We ran DFT (r2SCAN) on the V_Ni–P complex in nickel monosilicide (NiSi) in Pnma, #62 (P next to 5 Ni and 3 Si, one Si atom moved from its own site to a site of Ni) (remark: rough, from a coarse k-mesh) and found that its relaxation volume is 5.8 Å³.
When Na_i in a-SiOCN:H (11% H) (charge +1, mean over cells) is calculated with DFT (r2SCAN) (remark: the glass is a bond-switching model), the Bader charge of Na (at the transition state of migration) is 0.92 e, the net spin moment (at the transition state of migration) is 0 μB, the distance from Na to its nearest atom (at the transition state of migration) is 2.26 Å and the strain energy of the glass (at the transition state of migration) is 0.38 eV.
When an H atom (neighbours Zn at 1.68 Å (which has 3 O), Ga at 2.08 Å (4 O); nearest O at 2.41 and 2.53 Å; H at 1.52 Å) with the most spin in its sphere at an O vacancy holding two H (charge +1; as two H on metals; the missing O was bonded to 2 Ga and 1 Zn; nearest metals Ga at 2.0 Å, Zn at 2.0 Å, Ga at 2.4 Å, Zn at 3.1 Å and Ga at 3.2 Å) in amorphous Ga-Zn oxide (Ga:Zn = 1:1) is calculated with LAK on r²SCAN geometries (remark: a learned potential made the glass; the structure isn't a minimum in HSE06; this form is never the stable one in HSE06), the isotropic ¹H hyperfine coupling is 608 MHz, the principal ¹H hyperfine value (smallest in size) is 604 MHz, the principal ¹H hyperfine value (middle in size) is 607 MHz and the principal ¹H hyperfine value (largest in size) is 612 MHz.
We ran optB88-vdW//rev-vdW-DF2 on CH₃CH₂CHC adsorbed on θ-CuAl₂(001) with Al termination (remark: the same calculation in rev-vdW-DF2 missed its lab check) and found that its formation energy (against CH4(g) and H2(g)) is 3.20 eV.